Computed values

Crystal & Functional & Remark & Harmonic heat capacity (100 K) [J/(g K)] & Harmonic heat capacity (150 K) [J/(g K)] & Harmonic heat capacity (200 K) [J/(g K)] & Harmonic heat capacity (250 K) [J/(g K)] & Harmonic heat capacity (300 K) [J/(g K)] & Harmonic heat capacity (400 K) [J/(g K)] \\
\hline
a-Sn$_{0.66}$Zn$_{0.27}$Hf$_{0.07}$O$_{1.73}$ & r2SCAN+rVV10 & a learned potential made the glass & 0.163 & 0.242 & 0.303 & 0.348 & 0.382 & 0.424 \\